Simulation summary

•Si≡O_3 centre near the polar-face 4H-SiC/SiO2 interface, 4.6 Å into the amorphous SiO2 from interface 1, the Si face, (0001), of 4H-SiC against SiO2, total charge +1, reaction: Si-H + H on an anion → bare Si + H2 / HSE06 + transition-state theory with a kT/h prefactor (remark: one path at one site in one model; the bonds that change differ from those named; this method missed its lab check) / log10(kf/s⁻¹) with zero-point energy correction at 125 °C: -0.5 / log10(kf/s⁻¹) with zero-point energy correction at 400 °C: 5.2 / common logarithm of the zero-point-corrected back-reaction rate in s⁻¹ at 125 °C: 2.6 / common logarithm of the zero-point-corrected back-reaction rate in s⁻¹ at 400 °C: 7.0
gaseous PI2, name: phosphorus diiodide / r²SCAN-D4//ωB97X-D3(BJ) (remark: not checked against measurements) / vertical ionisation energy (VIE): 8.11 eV / ionization energy (adiabatic): 8.12 eV / EA_vert: 1.70 eV / adiabatic electron affinity (AEA): 1.88 eV / vertical detachment energy of the anion: 1.88 eV
a 4-atom Pt cluster on bare wurtzite ZnO(10-10), unreacted with the surface / rev-vdW-DF2 (remark: the same calculation in r2SCAN+rVV10 missed its lab check; rests on an intact structure that is metastable against reacting with the surface; the flat form isn't level) / energy of the heaped or upright form less the flat-lying form: 0.05 eV
gas-phase dissociative electron attachment e⁻ + InMe2(OPh) → InMe(OPh)⁻ + CH3 / PBE0-D3(BJ)//ωB97X-D3(BJ) (remark: not checked against measurements) / thermodynamic energy threshold E_thr at 0 K: 0.43 eV
amorphous In-Ga-O with In:Ga = 1:1, O atom (bonded to 3 In at 2.05 to 2.09 Å), quenched sample no. 4, free of defects / r²SCAN with semicore states (remark: such values missed their lab check; a learned potential made the glass) / ¹⁷O quadrupole coupling C_Q (eQV_zz/h): 4.33 MHz
the gas-phase dissociative ionization e⁻ + guan → (CH3)2CHNCNCH(CH3)2 + NMe2⁺ + 2 e⁻, parent molecule: the neutral radical of the N,N'-diisopropyl-2-dimethylamidoguanidinato ligand / B2GP-PLYP-D3(BJ)//ωB97X-D3(BJ) (remark: not checked against measurements; a ground state's spin is unsure; the ion is taken intact, though it has a lower isomer) / thermodynamic energy threshold E_thr at 0 K: 9.37 eV
S vacancy near the interface of amorphous HfO2 on single-layer WS2, monolayer WS2 side of interface 1, 1.5 Å in, site with 3 W neighbours / TASK (remark: one site in one model; the same calculation in HSE06 missed its lab check) / (0/-1) charge transition level above the VBM of monolayer WS2: 1.54 eV
gallium phosphide, boron-on-gallium substitution, neutral defects at 1e20 cm⁻³ / PBEsol (partly with r²SCAN force constants) + T-matrix and Boltzmann transport (remark: the same calculation in r2SCAN missed its lab check) / κL at 200 K: 77.8 W/m-K / κL at 400 K: 41.6 W/m-K / κL at 600 K: 28.0 W/m-K
amorphous In-Ga-Zn-O (In:Ga:Zn = 5:1:3), O atom (bonded to 4 In; 3.09 Å from the defect) at interstitial H (charge +1; as a hydroxyl; nearest metals Zn at 2.2 Å, Ga at 2.5 Å, In at 2.7 Å, In at 2.7 Å and In at 2.7 Å) / r²SCAN (remark: such values missed their lab check; a learned potential made the glass; the structure isn't a minimum in HSE06; the sign means little, as η is near 1) / ¹⁷O quadrupole coupling C_Q (eQV_zz/h): 2.38 MHz / asymmetry parameter of the nuclear quadrupole interaction: 0.91
monoclinic HfO2 (P21/c), As on Hf's site, net spin 0 μB at charge +1 and 1 μB at charge 0 / HISS (remark: one charge is never the lowest (negative U); such values missed their lab check) / vertical optical emission energy, conduction band to defect, charge +1 before capture: 0.63 eV / vertical defect-to-conduction-band transition energy, initial charge 0: 5.52 eV
SrRh6As4 (P-6m2), r2SCAN-relaxed structure / HSE06 + Boltzmann transport with a constant mean free path (remark: the same calculation in r2SCAN missed its lab check; a component's sign depends on the scattering that is assumed) / ordinary Hall coefficient for B ∥ a and ωcτ ≪ 1 at 295 K (RH < 0 for electrons): -1.27 ×10⁻¹⁰ m³/C / low-field ordinary RH (295 K, H ∥ c): 1.03 ×10⁻¹⁰ m³/C / direction-averaged initial slope dρ_H/dB of the ordinary Hall resistivity at 295 K (negative if electron-like): -0.506 ×10⁻¹⁰ m³/C
unimolecular gas-phase decomposition of SiF(SH) to SiF + SH / PBE0-D3(BJ)//ωB97X-D3(BJ) (remark: not checked against measurements) / dissociation energy at 0 K: 3.72 eV
Cl/Ge(001)-(2×1), Cl-covered everywhere but the reaction site, reaction GaCl3(g) → GaCl2* + Cl* (dissociative adsorption) at the two atoms of one dimer (bare Ge and bare Ge), 2.56 nm² supercell / HSE06-D3(BJ)//r²SCAN+rVV10 (remark: r2SCAN+rVV10 missed its lab check on barriers; a higher saddle may lie on the way; a lower path may exist; the saddle covers only a later part of the step) / Ea from the start of the path: 0.03 eV / apparent barrier referenced to separated reactants: -1.77 eV / reverse activation energy: 0.11 eV
nickel monoaluminide (Pm-3m), magnesium-on-aluminum substitution / PBEsol on r²SCAN geometries (remark: not checked against measurements) / E_sol(Mg), μ_Mg = E_bulk(Mg), μ_Al = E_bulk(Al): 1.01 eV
S substituting for Sc at the coincidence interface of Al3Sc(111) with Ru(0001), one solute atom per 0.87 nm², matched at 3:13 surface cells, rotated by 16.1°, Ru strained by 2.7% and 2.7% / PBEsol (remark: the same calculation in r2SCAN missed its lab check; an idealized interface, with no sites tried inside the Ru; the conductor would break within itself first) / Rice-Wang change in work of separation per solute atom, solute on the Al3Sc fracture surface (negative if embrittling): -0.31 eV
magnesium and niobium co-doped GaN, rocksalt phase, at 8.33% and 4.17% of the cation sites, respectively, unstressed, disorder represented by a single Ga42Mg4Nb2N48 quasirandom cell / PBEsol (remark: not checked against measurements) / a-axis lattice constant: 4.245 Å
a free-standing (-101) film of 8 cation layers cut from monoclinic (P21/c) ZrO2, with 1 HF taken up on each face per 35 Å² cell / r²SCAN+rVV10 (remark: not checked against measurements) / ECoN in cation layer 1 from the surface (mean of both sides): 5.6 / ECoN in cation layer 2 from the surface (mean of both sides): 6.7 / ECoN in cation layer 3 from the surface (mean of both sides): 6.7 / ECoN in cation layer 4 from the surface (mean of both sides): 6.7
HfF4 (100), reaction Hf* + F* + H(Me2amd)(g) → Hf(Me2amd)* + HF(g) (Me2amd = N,N'-dimethylacetamidinate) at a top Hf atom (originally bonded to 6 F), 1.52 nm² supercell / RPBE//r²SCAN+rVV10 (remark: not checked against measurements) / ΔE_rxn for the ligand-uptake step: 0.61 eV
gas-phase oxidative addition RhCp + HI → RhHCpI / CCSD(T)//ωB97X-D3(BJ) (remark: the same calculation in ωB97M-V missed its lab check on activation energies; its basis overbinds saddles with such heavy atoms, so the barrier is probably too low) / enthalpy of activation at 298 K (triplet pathway, from separated reactants): -78.5 kJ/mol
sapphire (alumina), silicon-on-aluminum substitution complexed with an oxygen vacancy, lowest formation energy configuration for each q / DD-r²SCAN (remark: not checked against measurements) / defect relaxation volume in charge state -1 at EF = E_VBM: 7.2 Å3 / V_rel (q = -1, EF = CBM): -0.8 Å3 / sensitivity of the defect formation energy to biaxial tensile strain in the (001) plane, charge state -1, electron chemical potential at the VBM: -253 meV/% / strain derivative of the defect formation energy for uniaxial stress along [100] (tensile strain positive), charge state -1, EF at the VBM, minimum over defect orientations: -228 meV/% / maximum strain derivative of the defect formation energy over orientations, uniaxial tension along [100], charge state -1, Fermi level at the VBM: 42 meV/%
AlN(0001) with 0.75 ML NH2 + 0.25 ML NH3 on the surface Al atoms, reaction N-H* + MoF6 → N-MoF5* + HF, 1.00 nm² surface unit cell, gas-phase pressure of 10 Pa / transition-state theory on r²SCAN+rVV10 (remark: this method missed its lab check on sticking probabilities; a lower path may exist; a proton moves first, over the path's highest saddle; includes a surface proton's move; other bonds change too; the polar slab has an unscreened field) / Ea(from adsorbed state, 250 °C) in the Arrhenius rate law: 0.45 eV / log10 of the first-order pre-exponential factor for reaction of the adsorbed species in s⁻¹ at 250 °C: 13.4 / log10 of the forward rate constant from the adsorbed state (s⁻¹) at 250 °C: 9.0
NCO⁻ loss from AlH2(NCO)⁻ to form AlH2 in the gas phase / ωB97M-V//ωB97X-D3(BJ) (remark: not checked against measurements) / E_diss at 0 K: 2.47 eV
Pt2Al3 (P-3m1), off-center Cl on Al's site, the 1a Al site / r²SCAN + defect scattering theory (remark: not checked against measurements; spin-orbit coupling would change it) / direction-averaged residual resistivity per atomic percent in the dilute limit: 29.3 μΩ cm per at.% / residual resistivity increase per at.% of defects along [100], dilute limit: 23.2 μΩ cm per at.% / out-of-plane (c-axis) residual resistivity per at.%, dilute limit: 41.6 μΩ cm per at.%
the reaction Ru(chd)* + O* → Ru(cyclo[CH2CHCHCHCHCH])* + OH* on Ru(10-15), chd: 1,3-cyclohexadiene / r²SCAN+rVV10//rev-vdW-DF2 (remark: this method puts whole depositions too far uphill) / ΔE_rxn (species adsorbed separately): -0.02 eV